- initially bare (10-10)-oriented AlN after a surface uptake of 4.3 × 10¹⁴ HBr/cm², 0.93 nm² surface cell: RPBE//r2SCAN+rVV10 shift of the vacuum level from the unmodified surface (against the potential deep in the slab) 1.53 eV
- dissociative electron capture by gaseous CoOI to give CoO + I⁻: B2GP-PLYP-D3(BJ)//ωB97X-D3(BJ) (remark: not checked against measurements; spin-contaminated) thermochemical threshold energy at 0 K 0.61 eV
- CH3NC(CH3)NCH(ads) → CH3NC(CH3)NC(ads) + H(ads) on the Ir(111) surface: harmonic transition-state theory on r2SCAN+rVV10//rev-vdW-DF2 (remark: the same calculation in rev-vdW-DF2 missed its lab check on barriers) log10 of the forward rate constant in s⁻¹ (200 °C) 6.3, log10 of the forward rate constant in s⁻¹ (300 °C) 7.5, log10 of the forward rate constant in s⁻¹ (400 °C) 8.3, log10 of the backward rate constant in s⁻¹ (300 °C, per site at unit coverages) 5.2
- reaction Al(C2H5)3* → Al(C2H5)2* + C2H5* on Al-terminated RuAl(100) precovered with 4.7 C2H5 per nm², surface cell area 1.07 nm²: harmonic transition-state theory on optB88-vdW//rev-vdW-DF2 (remark: the same calculation in rev-vdW-DF2 missed its lab check on clean surfaces' barriers; the barrier may be too high, as the path starts above the reactants' lowest state; the layer rearranges into a higher form than its reference, and a lower one may exist; may be too fast, as any rise to the separated fragments isn't counted) log10 of the forward rate constant in s⁻¹ (200 °C) -8.4, log10 of the forward rate constant in s⁻¹ (300 °C) -5.3, log10 of the forward rate constant in s⁻¹ (400 °C) -3.1, log10 of the reaction probability per collision from the gas (300 °C, if the layer doesn't block it) -15.6
- amorphous In-Ga-O with In:Ga = 3:1, O atom (bonded to 3 In and 1 Ga; 3.63 Å from the defect) at interstitial H (charge +1; as a hydroxyl; nearest metals In at 2.7 Å, In at 2.8 Å, In at 2.8 Å, In at 3.0 Å and In at 3.0 Å): HSE06 on r2SCAN geometries (remark: such values missed their lab check; a learned potential made the glass; includes a lasting rearrangement of the glass) quadrupole coupling C_Q of ¹⁷O 1.66 MHz
- water attack facilitated by H2SO4(aq) on the SiN_x model cluster SiF3-NHSiH3 with rupture of the Si–N bond, 3 more waters included explicitly, 1 mol dm⁻³ etchant with its components already associated, proceeds associatively: ωB97M-V/C-PCM//B3LYP-D4 (remark: this method missed its lab check) Gibbs energy of the reactant complex relative to the separated reactants (25 °C) 22.8 kJ/mol, Gibbs energy of the first transition state relative to the separated reactants (Si-O forms, 25 °C) 46.8 kJ/mol, Gibbs energy of the first intermediate relative to the separated reactants (adduct, 25 °C) 27.9 kJ/mol, Gibbs energy of the second transition state relative to the separated reactants (H transfer, 25 °C) 28.1 kJ/mol, Gibbs energy of the second intermediate relative to the separated reactants (adduct, 25 °C) 14.6 kJ/mol, Gibbs energy of the third transition state relative to the separated reactants (Si-O forms, 25 °C) 20.2 kJ/mol
- low-density a-InGaZnO4 model with ρ = 5.24 g·cm⁻³, Zn atom (bonded to 4 O; 3.06 Å from the defect) at an O vacancy (charge +2; the missing O was bonded to 1 In, 1 Ga and 1 Zn; nearest metals In at 2.2 Å, Zn at 2.2 Å, Ga at 2.8 Å, Zn at 3.1 Å and In at 3.5 Å): LAK on r2SCAN geometries (remark: such values missed their lab check; a learned potential made the glass; includes a lasting rearrangement of the glass; the sign means little, as η is near 1) quadrupole coupling C_Q of ⁶⁷Zn -23.8 MHz
- scission of the Si-N bond of Si(OH)3-NHSiH3 (a Si3N4 model cluster) by HF2⁻ in aqueous solution, extra explicit waters: 3, etchant: 1 M, mechanism: associative: LC-ωPBE-D3(BJ)/SMD//B3LYP-D4 (remark: this method missed its lab check) Gibbs energy of the product complex relative to the separated reactants (25 °C) -28.5 kJ/mol
- gaseous WCp(CO)⁺, triplet, cation of: carbonyl(cyclopentadienyl)tungsten: PBE0-D3(BJ)//ωB97X-D3(BJ) electronic energy of the quintet relative to the triplet 0.32 eV
- (0001) surface of β-Si3N4 terminated by OH (6.0 nm⁻²) and NH (6.0 nm⁻²), etch step (*N)2(*NH)Si(OH) + HF(g) → (*N)2SiF(OH)···*NH2 (HF adding across the Si-N back bond (to *NH)), 1.50 nm² surface cell: RPBE//r2SCAN+rVV10 (remark: not checked against measurements; the surface is metastable, as it has a lower form) adsorption energy before reaction (negative if bound) -0.27 eV, reaction energy (from the separated reactants to the product) 0.96 eV
- amorphous SiO2 surface with an OH density of 4.1 nm⁻², MoOF4 adsorbed on a full inhibitor layer of (dimethylamino)trimethylsilane (bound by SiMe3(NMe2) + H* → SiC3H9* + C2H7N; 2.8 per nm²), less one molecule per cell,, 1.45 nm² supercell: transition-state theory on HSE06-D3(BJ)//r2SCAN+rVV10 (remark: not checked against measurements; one patch of a glass that a learned potential made; the slab has a lower form; with estimated vibrations) Arrhenius activation energy of molecular desorption (400 °C) 0.76 eV, log10 of the rate constant of molecular desorption in s⁻¹ (250 °C) 9.8, log10 of the rate constant of molecular desorption in s⁻¹ (400 °C) 11.4, log10 of the rate constant of molecular desorption in s⁻¹ (550 °C) 12.4
- monoclinic As2Se3 (P21/c), Cu on As's site, on the 4e site with 3 Se neighbours at a mean 2.43 Å: r2SCAN+rVV10 with HSE06 band edges (remark: less sure for a partly filled d or f shell; may be too deep; this method missed its lab check) transition level above valence band (+2/0) 0.40 eV, transition level below conduction band (+2/0) 1.60 eV